Computed values

added oxygen atom in amorphous Ta50N32O18, in one cell, at the most stable site, with nearby atoms Ta 2.10, Ta 2.12, Ta 2.16, Ta 2.18 Å away, without zero-point energy; PBEsol on rescaled r2SCAN geometries (remark: not checked against measurements; the glass itself settled at a site, which makes this unsure; a most stable site has a host atom moved to another place, and a lower one may have been missed; a learned potential made the glass); solution energy at the most stable site (per atom, from triplet O2 gas) -4.44 eV
hydroxylated monoclinic HfO2(-111) with terminal and bridging OH densities of 2.3 and 2.3 nm⁻² respectively, band of the rock of CH2 bonded to Al and C (mixed with the Al-O stretch of OH bonded to Al and Hf; bend of OH bonded to Al and Hf; the higher in wavenumber of 2 such; one mode per cell) at the reacting site after the step O-H* + AlEt3 → O-AlEt2* + C2H6, 1.3 nm² cell; r2SCAN+rVV10 (remark: such values missed their lab check in r2SCAN+rVV10; the product may have lower forms); harmonic wavenumber 641 cm-1
alpha-germanium, Cu(Ge) center, at the measured lattice, charge -2, spin 1/2, about Cs symmetry, nucleus: Ge with 1 Cu at 2.35 Å and 3 Ge at 2.44 to 2.46 Å, with the most spin; DD-PBE0 on HSE06 geometries (remark: probably depends on the cell's size; sensitive to the k-mesh); net spin on the atom (in its Voronoi cell) 0.140 electrons
Mg3CdTe4 (No. 215), Sn(Te) center, an ordered alloy; DD-RSH-CAM; distance from the Sn atom to its nearest neighbour, Cd (charge -1) 2.72 Å; displacement of the Sn atom from the lattice site (charge -1) 0.23 Å; distance from the Sn atom to its nearest neighbour, Mg (charge -2) 2.68 Å; displacement of the Sn atom from the lattice site (charge -2) 0.26 Å
CaNiIn4 (Cmcm); RPBE + Boltzmann transport (remark: the same calculation in r2SCAN missed its lab check); phonon-limited resistivity at 373 K (along a) 16.2 μΩ cm; phonon-limited resistivity at 373 K (along b) 28.6 μΩ cm; phonon-limited resistivity at 373 K (along c) 23.1 μΩ cm; phonon-limited resistivity at 373 K (averaged over directions) 21.4 μΩ cm
overlayer of Al2O3 on (001)-oriented In0.5Ga0.5As terminated by cations, In atom (bonded to 2 O at 2.15 to 2.21 Å and 2 As at 2.58 to 2.61 Å; 3.1 Å from the defect's centre; 0.6 Å into the In0.5Ga0.5As from the interface) at an O vacancy (charge +2; at the interface) in a stack; HSE06 ΔSCF (remark: atoms' shifts narrowly missed their lab check; one small model of the interface; the alloy is an ordered stand-in); core-level In 3d binding-energy shift (relative to the same atom without the defect) 0.73 eV
Zn-decorated Σ7(321)/[-111] STGB in bcc-Mo, substituting for Mo, 5.38 solute atoms per nm²; DFT-r2SCAN; shortest Zn-Mo distance 2.49 Å; shortest Zn-Zn distance 2.73 Å; Bader charge of the Zn solute -0.36 e; expansion normal to the boundary, relative to the clean one -0.19 Å
tantalum carbide (TaC) (No. 225), Os(Ta) center; DFT-r2SCAN (remark: not checked against measurements); solution energy (against bulk Os and bulk Ta) 3.93 eV
aqueous Si–Ge hydrolysis (cluster: SiH3-GeH3, model for: SiGe, reagent: H2O, assisting species: H3PO4), 3 further explicit waters, etchant at 1 mol/L, direct path with no adduct; LC-ωPBE-D3(BJ)/SMD//B3LYP-D4 (remark: this method missed its lab check; the change with temperature is unreliable; ωB97M-V's barriers for Ge and SiGe are far above those from measured etch rates); log10 of the Eyring rate per bond in s⁻¹ (80 °C, 1 mol/L of etchant) -8.3; log10 of the Eyring rate per bond in s⁻¹ (160 °C, 1 mol/L of etchant) -6.1
adsorbate-free MgO(100), ligand transfer O* + Hacnac → O-H* + acnac* (acnac = 4-iminopent-2-en-2-olate), which hands acnac to a top Mg atom (originally bonded to 5 O), 1.41 nm² cell; RPBE//r2SCAN+rVV10 (remark: not checked against measurements; the ligand ends on another atom); reaction energy (from the separated reactants to the product) 0.35 eV
one Sn-for-Si substitution 5.6 Å deep in ZrSi2(021) with Si termination, axes c < a < b; rev-vdW-DF2 (remark: this method missed its lab check on pure metals); substitution energy (Sn taken from solid α-Sn, Si returned to solid Si) 1.27 eV
bare (-111)-oriented monoclinic ZrO2 surface, ordered monolayer of the thiol C11H24OS (R-SH → RS* + H*, R = 11-hydroxyundecyl, H* on a surface anion); BEEF-vdW on rev-vdW-DF2 geometries (remark: this kind of calculation missed its lab check; at one density or more, protons moved, so the layer isn't quite the equation's product); packing density with the lowest energy per molecule (out of 2.25 and 4.51) 2.25 molecules/nm²
isolated Bi adatom on Nb(110); r2SCAN+rVV10; distance to the nearest Nb atom (at its lowest site) 2.85 Å; height above the clean surface's outermost atom (at its lowest site) 2.25 Å; Bader charge (at its lowest site) -0.59 e; magnitude of its Hirshfeld spin moment (at its lowest site) 0.00 μB
Al-terminated Ni2Al3(10-11) under thermal ALD of Ni2Al3 with CpNi(NO) and AlH(CH3)2 pulses in that sequence, doses: 10 Pa for 2 s then 100 Pa for 10 s, with 5 s purges; a mean-field microkinetic model on optB88-vdW//rev-vdW-DF2 (worse than guessing on published processes) (remark: this model missed its lab check; growth from the precursor alone may be false; the model has no sink for the precursor's carbon, so any that stays limits growth; no growth of Ni2Al3, with solid AlN favoured; that may be false, as this functional puts deposition too far uphill; the co-reactant alone keeps depositing its own metal); net Al growth per cycle (100 °C) 0.00 atoms/nm²; net Ni growth per cycle (100 °C) 0.00 atoms/nm²
WC (P-6m2), Bi migration by the vacancy mechanism, on W's site, paired with a vacancy of W; DFT-r2SCAN (remark: not checked against measurements); solute-vacancy binding energy (positive if they attract) 1.37 eV
antipolar orthorhombic Pbca Hf0.5Zr0.5O2 with a beryllium cation fraction of 3.12% and a compensating oxygen-vacancy concentration of 1.56% of O sites, clamped to the polar phase's (001) plane at 0% biaxial strain, in its own lowest orientation, one quasi-random Zr16Hf15BeO63 cell; r2SCAN+rVV10 (remark: not checked against measurements); shortest edge of the pseudocubic cell 5.015 Å; middle edge of the pseudocubic cell 5.038 Å; longest edge of the pseudocubic cell 5.244 Å
SiH3Cl(ads) → SiH2Cl(ads) + H(ads) on MoSi2(112) (tetragonal, Si termination, F precoverage 16.9 nm⁻²), 1.24 nm² cell; harmonic transition-state theory on r2SCAN+rVV10//rev-vdW-DF2 (remark: the same calculation in rev-vdW-DF2 missed its lab check on clean surfaces' barriers; the layer has a lower arrangement that the search missed; the surface itself rearranges; the layer rearranges into a higher form than its reference, and a lower one may exist; may include a further rebuilding of the surface); log10 of the reaction probability per collision from the gas (300 °C, if the layer doesn't block it) -15.3
added Mn atom in organosilicate glass (SiCOH), methyl-to-silicon ratio 2:3, charge +1, mean over cells' lowest sites; DFT-r2SCAN (remark: this method missed its lab check; the glass is a bond-switching model); distance from Mn to its nearest atom 2.09 Å
the first intermediate in the aqueous cleavage of the Si-O bond of Si(OH)3-OC2H5 (a cluster model of deposited SiO2) by water (helped by H3PO4), 3 further explicit waters, etchant at 1 mol/L, associative path; at this point: adduct; B3LYP-D4/C-PCM; Si-O distance (bond to the leaving group) 1.841 Å
gaseous InH3(py), name: trihydrido(pyridine)indium; binary-encounter-Bethe (BEB) theory on G0W0 levels//ωB97X-D3(BJ) (remark: not checked against measurements); electron energy at the peak of the ionization cross section 74 eV
a bilayer of PtSSe (S-Pt-Se from the bottom) in AbC BaC stacking, sites lettered from the bottom, anions in capitals; rev-vdW-DF2 with spin-orbit coupling (remark: not checked against measurements); calculated band gap 0.64 eV
a single S adatom on Rh(110); transition-state theory on RPBE with PBEsol's prefactor (remark: the same calculation in r2SCAN+rVV10 missed its lab check on barriers); rate per path of hopping in the easiest direction (25 °C) 1.5e+06 s⁻¹; rate per path of hopping in the easiest direction (100 °C) 2.5e+07 s⁻¹; rate per path of hopping in the easiest direction (250 °C) 6e+08 s⁻¹; rate per path of hopping in the easiest direction (400 °C) 3.5e+09 s⁻¹
(10-10) surface of AlN with one NH2 group on each outermost aluminum atom and one hydrogen atom on each outermost nitrogen atom, reaction N-AlMeCl* + H → N-AlMe* + HCl (ligand's removal by a hydrogen atom; following N-H* + AlMe2Cl → N-AlMeCl* + CH4; the grafted Al is bonded to one N and one NH2 of the surface), 0.93 nm² cell; HSE06-D3(BJ)//r2SCAN+rVV10; calculated gap of the thin slab with its surface states (before the step) 4.93 eV; highest occupied level of the slab (before the step, relative to vacuum) -6.43 eV; lowest unoccupied level of the slab (before the step, relative to vacuum) -1.50 eV; calculated gap of the thin slab with its surface states (after the step, with any gaseous product gone) 1.90 eV; highest occupied level of the slab (after the step, with any gaseous product gone, relative to vacuum) -3.51 eV; lowest unoccupied level of the slab (after the step, with any gaseous product gone, relative to vacuum) -1.61 eV
Si0.5Ge0.5(100), with OH on each dimer's Si and H on its Ge, on alternate sides of the row, band of the O-H stretch of hydrogen-bonded OH bonded to Si (2 modes per cell) at the reacting site after the step O-H* + MoO2Cl2 → O-MoO2Cl* + HCl, 1.2 nm² cell; DFT-PBEsol (remark: not checked against measurements; one random arrangement of the alloy; the product may have lower forms); infrared intensity (per cell, field normal to the surface) 43 km/mol